DFT results

- amorphous SiO<sub>2</sub> with 4.1 × 10¹⁴ F atoms/cm², etch step (*O)2SiF2 + HF(g) + NH3(g) → (*O)SiF3 + *OH + NH3(g) (HF breaking the Si-O back bond, with NH3 as the proton's relay; once the site has reacted with 1 HF), fourfold-coordinated Si, initially 1.56/1.57 Å from its F neighbors and 1.60/1.60 Å from its O neighbors, 1.60 Å bond dissociates, 1.45 nm² simulation cell: HSE06-D3(BJ)//r2SCAN+rVV10 (remark: one edge is a state of the slab's back; one patch of a glass that a learned potential made; one site of one small amorphous model; the surface is metastable, as it has a lower form) computed pre-reaction bandgap of the thin slab with surface states 7.66 eV, vacuum-referenced highest occupied eigenvalue of the slab prior to the step -9.83 eV, position of the slab's lowest empty level prior to reaction, with the vacuum level set to zero -2.17 eV, computed thin-slab band gap including surface states after the reaction step and removal of any gaseous product 7.71 eV, highest occupied eigenvalue of the reacted slab, referenced to the vacuum level, with no gas-phase products present -9.68 eV, vacuum-referenced energy of the slab's lowest unoccupied state after reaction and desorption of any volatile product -1.97 eV
- the reaction SiHOCH(CH3)2* → CH3CH(CH3)O* + SiH* on Si/Ti-terminated Ti5Si3(0001): optB88-vdW//rev-vdW-DF2 (remark: the same calculation in rev-vdW-DF2 missed its lab check; the program warned about an electronic state; the barrier may be too low, as DFT didn't follow the whole path) reaction barrier measured from the adsorbed reactant 0.35 eV